Calculated properties

tetragonal ordered Zn0.25Hg0.75Se in I-42m, in the CdHg3Se4 lattice | r2SCAN | average nearest-neighbor distance: 2.595 Å | average distance from the Zn site to its 4 nearest neighbors: 2.515 Å
CaSnTe2 in P4/mmm, -4.5% biaxial strain in the (001) plane, other dimensions held | r2SCAN | average nearest-neighbor distance: 3.052 Å | shortest bond length from Ca to its first coordination sphere: 3.052 Å | d_max from Ca to its first coordination shell: 3.192 Å